amorphous oxide of Ga and Zn in the atomic ratio 5:1, Ga atom (bonded to 4 O; 2.98 Å from the defect) at interstitial H (charge -1; as H on metal; nearest metals Ga at 1.7 Å, Ga at 1.8 Å, Ga at 2.8 Å, Ga at 3.0 Å and Ga at 3.6 Å)
functional: LAK on r²SCAN geometries
remark: such values missed their lab check; a learned potential made the glass; usually not the lowest form at this charge; includes a lasting rearrangement of the glass
quadrupole coupling C_Q of ⁷¹Ga: -12.7 MHz

amorphous In-Ga oxide (In:Ga = 1:5), Ga atom (bonded to 5 O; 2.47 Å from the defect) at interstitial H (charge +1; as a hydroxyl; nearest metals Ga at 2.3 Å, Ga at 2.5 Å, Ga at 2.5 Å, Ga at 2.7 Å and Ga at 3.2 Å)
functional: HSE06 on r²SCAN geometries
remark: such values missed their lab check; a learned potential made the glass; the sign means little, as η is near 1
quadrupole coupling C_Q of ⁷¹Ga: 16.2 MHz

amorphous Ga2O3, Ga atom (bonded to 5 O and 1 H; to 5 O without the defect; 2.05 Å from the defect) at interstitial H (charge -1; as H on metal; nearest metals Ga at 1.6 Å, Ga at 2.0 Å, Ga at 3.1 Å, Ga at 3.6 Å and Ga at 3.6 Å)
functional: r²SCAN
remark: such values missed their lab check; a learned potential made the glass; usually not the lowest form at this charge
quadrupole coupling C_Q of ⁷¹Ga: -12.4 MHz
field-gradient asymmetry η: 0.68

a-In–Ga–Zn–O with cation ratio In:Ga:Zn = 1:4:1, Ga atom (with a share of the trapped electrons; neighbours O at 1.89, 1.90 and 1.93 Å; nearest metal In at 2.76 Å; 2.39 Å from the defect) at interstitial H (charge -1; as a hydroxyl; nearest metals Ga at 2.4 Å, Zn at 2.4 Å, Ga at 2.5 Å, Ga at 2.5 Å and In at 2.8 Å)
functional: r²SCAN
remark: such values missed their lab check; a learned potential made the glass; metals trap two of the electrons, and in HSE06 such forms are almost never as stable as charge +1
quadrupole coupling C_Q of ⁷¹Ga: -18.8 MHz
field-gradient asymmetry η: 0.44

amorphous Ga-Zn oxide (Ga:Zn = 2:1), Ga atom (bonded to 4 O; 2.96 Å from the defect) at an O vacancy holding one H (charge -1; as H on metal; the missing O was bonded to 2 Ga and 1 Zn; nearest metals Ga at 1.4 Å, Zn at 1.8 Å, Ga at 2.2 Å, Ga at 3.1 Å and Ga at 3.2 Å)
functional: r²SCAN
remark: such values missed their lab check; a learned potential made the glass; metals trap two of the electrons
quadrupole coupling C_Q of ⁷¹Ga: 23.3 MHz
field-gradient asymmetry η: 0.83